{"formula": "Sc₃AlO (scandium aluminum oxide)", "sg": "Pm3̄m, no. 221", "case": "(111) facet", "xc": "r2SCAN+rVV10", "work function [eV]": 4.11}
{"formula": "cubic O₃Re", "case": "(111) facet", "measured": "O3Re (Pm-3m): work function = 6.75 eV (polycrystalline thin film)", "xc": "r2SCAN", "work function [eV]": 6.07}
{"formula": "Sr₂AlIrO₆ (strontium aluminum iridium oxide)", "sg": "Fm3̄m, no. 225", "case": "(110) facet", "xc": "r2SCAN", "work function [eV]": 5.14}
{"formula": "CaTm₅MgS₈ (calcium thulium magnesium sulfide)", "sg": "Cmc2₁, no. 36", "case": "(130) facet", "xc": "r2SCAN", "work function [eV]": 2.44}
{"formula": "BiO₄Sc₄Si₂", "sg": "I4/mmm, no. 139", "case": "(105) facet", "xc": "r2SCAN", "work function [eV]": 3.90}
{"formula": "Ir5Al3", "sg": "P4/mmm", "case": "(110) surface", "xc": "r2SCAN", "work function [eV]": 5.13}
{"formula": "Ta₂C (tantalum carbide)", "sg": "R3̄m, no. 166", "case": "(0001) facet", "xc": "r2SCAN+D4", "work function [eV]": 5.03}
{"formula": "Nb₂Cr₂C₃ (niobium chromium carbide)", "sg": "C2/m, no. 12", "case": "(001) facet", "xc": "r2SCAN", "work function [eV]": 4.25}
{"formula": "MgNiSi (magnesium nickel silicide)", "sg": "Pnma, no. 62", "case": "(101) facet, treated as non-magnetic", "xc": "r2SCAN", "work function [eV]": 3.59}
{"formula": "YZr₂N₃ (yttrium zirconium nitride)", "sg": "P3̄m1, no. 164", "case": "(011̄6) facet", "xc": "PBEsol", "work function [eV]": 2.25}
{"formula": "ThSnS (thorium tin sulfide)", "sg": "P4/nmm, no. 129", "case": "(101) facet", "xc": "r2SCAN+rVV10", "work function [eV]": 4.30}
{"formula": "Sr-Cu-Be compound SrCu₂Be", "sg": "R3̄m, no. 166", "case": "(0001) facet", "xc": "r2SCAN", "work function [eV]": 2.55}
{"formula": "Au-Be compound Au₂Be", "sg": "I4/mmm, no. 139", "case": "(103) facet", "xc": "LDA", "work function [eV]": 5.46}
{"formula": "CaMnB₄ (calcium manganese boride)", "sg": "Pbam, no. 55", "case": "(111) facet", "xc": "r2SCAN", "work function [eV]": 3.22}
{"formula": "Ti-W-Re-Os compound Ti₂W₃Re₂Os", "sg": "R3̄m, no. 166", "case": "(112̄0) facet", "xc": "r2SCAN", "work function [eV]": 4.76}
{"formula": "Ca₃YO₄ (calcium yttrium oxide)", "sg": "C2/m, no. 12", "case": "(101) facet", "xc": "r2SCAN", "work function [eV]": 3.13}